Nb3WO8 (niobium tungsten oxide) (Pm-3m), under uniaxial strain of +1.6% in the [111] direction by GGA-PBEsol → lowest Γ-point phonon frequency excluding acoustic modes (imaginary reported as negative) -191.2 cm^-1
MgZnSn2As4 (I-4), +2% biaxial strain in the (100) plane by r²SCAN → lowest Γ-point phonon frequency excluding acoustic modes (imaginary reported as negative) 66.29 cm^-1